Crystal, System, Theory, Remark, "Overall energy barrier for the domain wall to pass the defect, easier direction [eV]", "Maximum cumulative energy rise as the domain wall passes the defect, harder direction [eV]"
silicon substituted on the hafnium site at the 180° domain wall on (010) in ferroelectric Pca2_1 HfO2, "tetragonal pattern not reversed, polar layers in register, biaxially strained +1% across the polar axis, charge 0, defect at (0, 0, 0) of the non-polar parent's unit cell, 53 Å² of wall per defect, wall moves with O kept in its cation tetrahedron", HSE06 on r2SCAN+rVV10 geometries, not checked against measurements; the wall slides freely from some places, 1.183, 1.183